Formula, Symmetry, Theory, Remark, Result
Ba3GeO4, Pmn21, r²SCAN, -, switching energy barrier ΔE (upper limit) 61.6 meV per atom; upper limit on the depth of the polar energy well 61.6 meV per atom; upper bound on the ideal switching field 48.8 MV/cm; total-energy difference E(nonpolar reference) − E(polar) 61.6 meV per atom
Al3AuCa3Si2, P-62m, r²SCAN, -, Au quadrupolar coupling constant CQ (absolute value) 19.8 MHz; highest NQR transition frequency for Au 9.88 MHz
"P-4m2 CdZnTe2(001) [zincblende (100)] on F-43m InAs(100), fit 3", -, r2SCAN+rVV10 with dielectric-dependent hybrid r2SCAN band edges, not checked against measurements, valence band offset (CdZnTe2 relative to InAs) -0.04 eV
Si2SrY, Amm2, r²SCAN, -, main component Vzz of the EFG tensor at Sr 0.47 ×10²¹ V/m²; ηQ(Sr) 0.98; Sr quadrupolar coupling constant CQ (absolute value) 3.47 MHz; highest NQR transition frequency for Sr 0.532 MHz; main component Vzz of the EFG tensor at Y -3.64 ×10²¹ V/m²; ηQ(Y) 1